r²SCAN gives Ra2EuBiO6 (space group R-3) a field gradient Vzz (Ra) of -1.58 ×10²¹ V/m², a field gradient's asymmetry (Ra) of 0.56, a field gradient Vzz (Bi) of -0.48 ×10²¹ V/m², a field gradient's asymmetry (Bi) of 0.27, a quadrupole coupling size (Bi) of 4.89 MHz and a highest NQR line (Bi) of 0.811 MHz.

r2SCAN+U+rVV10 predicts that Co(SO4)2 (space group C2/m) has a field gradient Vzz (Co) of -11.3 ×10²¹ V/m², a field gradient's asymmetry (Co) of 0.49, a quadrupole coupling size (Co) of 115 MHz, a highest NQR line (Co) of 24.0 MHz, a field gradient Vzz (S) of -5.03 ×10²¹ V/m² and a field gradient's asymmetry (S) of 0.04.

r²SCAN predicts that Zr2V3Mo (space group R-3m) has a field gradient Vzz (Zr) of 5.42 ×10²¹ V/m², a field gradient's asymmetry (Zr) of 0.06, a quadrupole coupling size (Zr) of 23.1 MHz, a highest NQR line (Zr) of 6.92 MHz, a field gradient Vzz (V) of 2.35 ×10²¹ V/m² and a field gradient's asymmetry (V) of 0.34.

r2SCAN+rVV10 gives TaTe2Cl6 (space group P-1) a field gradient Vzz (Ta) of 11.3 ×10²¹ V/m², a field gradient's asymmetry (Ta) of 0.32, a quadrupole coupling size (Ta) of 869 MHz and a highest NQR line (Ta) of 184 MHz.

r²SCAN predicts that Mg2Ag3Ga (space group Cmmm) has a field gradient Vzz (Mg) of -0.28 ×10²¹ V/m², a field gradient's asymmetry (Mg) of 0.32, a quadrupole coupling size (Mg) of 1.36 MHz, a highest NQR line (Mg) of 0.401 MHz, a field gradient Vzz (Ga) of 4.02 ×10²¹ V/m² and a field gradient's asymmetry (Ga) of 0.14.

r2SCAN+rVV10 gives Rb2SeBr4Cl2 (space group I4/mmm) a field gradient Vzz (Br) of 46.6 ×10²¹ V/m², a field gradient's asymmetry (Br) of 0.00, a quadrupole coupling size (Br) of 348 MHz, a highest NQR line (Br) of 174 MHz, a field gradient Vzz (Cl) of 21.4 ×10²¹ V/m² and a field gradient's asymmetry (Cl) of 0.00.

r²SCAN predicts that KInCl2F2 (space group P4/mmm) has a field gradient Vzz (K) of 0.042 ×10²¹ V/m², a field gradient's asymmetry (K) of 0.00, a quadrupole coupling size (K) of 0.062 MHz, a highest NQR line (K) of 0.031 MHz, a field gradient Vzz (In) of -2.36 ×10²¹ V/m² and a field gradient's asymmetry (In) of 0.00.

r²SCAN gives Ag4Zn5 (space group I4/mmm) a field gradient Vzz (Ag) of 1.07 ×10²¹ V/m² and a field gradient's asymmetry (Ag) of 0.96.